DFT results

bare Ag(111), ordered monolayer of the phosphonic acid C12H27O3P (R-PO(OH)2 → RPO3H* + ½ H2, R = dodecyl), 3.97 molecules per nm², 2 per cell by optB88-vdW on rev-vdW-DF2 geometries (remark: not checked against measurements; noisy by about 0.05 eV) => φ (uncoated substrate) 4.81 eV
amorphous InGaZnO4, O atom (of a hydroxyl; neighbours Ga at 1.87 Å (which has 5 O), In at 2.10 Å (6 O); H at 0.995 Å; 1.0 Å from the defect) at interstitial H (charge +1; as a hydroxyl; nearest metals Ga at 2.3 Å, In at 2.6 Å, Ga at 2.6 Å, Zn at 2.7 Å and Ga at 2.9 Å) by HSE06 ΔSCF on r2SCAN geometries (remark: a learned potential made the glass; without the cell's charged background, about 0.2 eV higher per unit of positive charge) => O 1s core-level shift (CLS) from the mean O binding energy in the pristine film 1.54 eV
low quartz (SiO2), N-N pair (N_O–N_O), charge -1, spin 1/2, about C1 symmetry, nucleus: O with 2 Si at 1.60 to 1.63 Å, 2.68 Å from the atom with the most spin by r2SCAN on HSE06 geometries (remark: HSE06, which gave the structure, may spread the hole too far; in a test radical the isotropic part was over 25% off the all-electron value) => ¹⁷O isotropic hyperfine coupling constant -13.4 MHz, ¹⁷O anisotropic hfi parameter (A∥ − a)/2 -4.24 MHz
reaction [Rh(H2O)6]³⁺ ⇌ [Rh(OH)(H2O)5]²⁺ + H⁺ in aqueous solution by r2SCAN-D4/SMD//B3LYP-D4 with no outer waters and a literature proton hydration energy (remark: the same calculation in ωB97M-V/SMD missed its lab check; the method's mean absolute error on like measurements is 4.0 log units) => acid ionization constant (pK_a) at 25 °C -4.7
a regular O atom near the interface of amorphous SiO2 on amorphous InGaZnO4 (model 2), 2.3 Å into the amorphous InGaZnO4 from interface 1, total charge +1, reaction: O-H → H on another O, sought towards the channel's middle by HISS + transition-state theory with a kT/h prefactor (remark: one path at one site in one model; not checked against measurements) => decadic logarithm of the forward rate constant in 1/s, corrected for zero-point energy, at 125 °C -3.6, decadic logarithm of the forward rate constant in 1/s, corrected for zero-point energy, at 400 °C 3.4, log10(k_rev/s⁻¹) with zero-point energy correction at 125 °C 5.5, log10(k_rev/s⁻¹) with zero-point energy correction at 400 °C 8.8
bare Si(100) in the p(2×2) buckled-dimer reconstruction, Hf atom (in C9H17HfN2; bonded to 2 N and 5 C, and to 2 Si of the surface) of the adsorbed product of the step HfCp(NMe2)3 → Hf(C5H5)(NMe2)2* + NMe2*, at a coverage of 0.85/nm² by r2SCAN ΔSCF on r2SCAN+rVV10 geometries (remark: not checked against measurements; the product may have lower forms; less sure for a transition metal in a compound) => initial-state part of the Hf 4f7/2 shift (relative to Hf bonded to 3 N and 5 C in gaseous HfCp(NMe2)3) 2.53 eV
amorphous In-Ga-Zn oxide (In:Ga:Zn = 10:1:1), Ga atom (bonded to 4 O; 3.90 Å from the defect) at interstitial H (charge +1; as a hydroxyl; nearest metals In at 2.5 Å, In at 2.6 Å, Zn at 2.8 Å, In at 3.1 Å and Ga at 3.3 Å) by r2SCAN meta-GGA (remark: such values missed their lab check; a learned potential made the glass) => ⁷¹Ga quadrupole coupling C_Q (eQV_zz/h) -19.1 MHz, η_Q 0.30
TiN (100), bare, reaction [CH3O]* + Ru(EtCp)(dmpd) → dmpd* + [CH3O]Ru(EtCp) (Ru(EtCp)(dmpd) = (2,4-dimethylpentadienyl)(ethylcyclopentadienyl)ruthenium) at a full inhibitor layer of trimethoxy(propyl)silane (bound by Si(nPr)(OMe)3 → SiC5H13O2* + CH3O*; 1.7 per nm²), less one molecule per cell,, at a gas pressure of 10 Pa, in a 1.78 nm² simulation cell by transition-state theory on rev-vdW-DF2//r2SCAN+rVV10 (remark: not checked against measurements; from a constrained structure, not a true saddle; its electronic state is in doubt; with estimated vibrations) => log10 of net reaction events per site per second at 150 °C, disregarding competing reactions -21.1, log10 of net reaction events per site per second at 250 °C, disregarding competing reactions -16.9, log10 of net reaction events per site per second at 350 °C, disregarding competing reactions -14.2